First-principles data

## ordered In$_{0.5}$Ga$_{0.5}$S$_{0.75}$Se$_{0.25}$ [Cm, #8], +1% biaxial strain in the (100) plane
rVV10 results
remark: without LO-TO splitting
top optical phonon: 305 cm⁻¹

## NaCoF$_6$ [R-3, #148], on the lattice of NaIrF6
r2SCAN results
remark: without LO-TO splitting
top optical phonon: 901 cm⁻¹

## Li$_2$GaBO$_4$ [I-4, #82]
MACE-MPA-0 (machine-learned potential) results
remark: without LO-TO splitting
top optical phonon: 833 cm⁻¹

## GaAl$_2$BSb$_4$ [Pm, #6]
HSE06 results
remark: without LO-TO splitting
top optical phonon: 536 cm⁻¹

## ordered In$_{0.5}$Al$_{0.5}$P$_{0.5}$Sb$_{0.5}$ [P2$_1$/m, #11]
r2SCAN results
remark: without LO-TO splitting
top optical phonon: 393 cm⁻¹

## In$_2$Si [I4/mcm, #140], on the lattice of In2Al
r2SCAN results
remark: without LO-TO splitting
top optical phonon: 181 cm⁻¹

## WMo$_2$Pt [P4$_2$/mmc, #131]
PBEsol results
remark: without LO-TO splitting
top optical phonon: 269 cm⁻¹

## LiAg$_2$Al$_3$O$_6$ [C2/m, #12]
r2SCAN results
remark: without LO-TO splitting
top optical phonon: 735 cm⁻¹